With GGA-PBEsol, we obtain for Fe2PtNi in I4/mmm (on the lattice of Fe2CoNi) a computed band gap of 0.00 eV.